Q: What does r2SCAN meta-GGA give for O solute at the CSL-matched Cu(111)‖W(110) interface (one solute per 1.11 nm² of interface, lattice-matched at 10:8 surface cells with a 5.3° twist, mismatch strain of -0.3% and -2.3% taken up by W) (remark: not checked against measurements; an idealized interface, with no sites tried inside the W; the conductor would break within itself first)?
A: The E<sub>seg</sub>,FS (interstitial site in bulk Cu, solute on the Cu fracture surface, negative if favourable) is -1.91 eV.